Computed values

Formula & Space group & Functional & Result \\
\hline
Cs4IrO4 & C2/m & r2SCAN & electron effective mass m_n* (density of states) 6.5 mₑ; effective density of states in the conduction band at 300 K 4.2e+20 cm^-3; splitting between the lowest CB and the next like-spin CB 0.00 eV; valence band DOS mass 17 mₑ; effective DOS N_v (T = 300 K) 1.8e+21 cm^-3; valence-band separation E_v1 − E_v2 within the VBM spin channel 0.53 eV \\
LiBiI4 & P2/m & r2SCAN+rVV10 & elastic stiffness C11 31.2 GPa; elastic stiffness C12 10.0 GPa; elastic stiffness C13 6.5 GPa; elastic stiffness C22 35.5 GPa; elastic stiffness C23 7.9 GPa; elastic stiffness C33 21.4 GPa \\
C8H15ClN4O3 & P-1 & r2SCAN+rVV10 & NN H–Cl separation 2.11 Å \\
Ba2ScTaS6 & P21/c & r2SCAN shifted to the HSE06 gap & theoretical onset–gap separation (E_onset − E_gap) 0.08 eV; direct optical absorption onset E_onset at 10 μm⁻¹ 1.95 eV; optical absorption coefficient for vertical transitions at a wavelength of 589 nm 21 per μm; limiting efficiency of a 0.5-micrometre-thick solar cell based on the direct absorption spectrum 28.2 % \\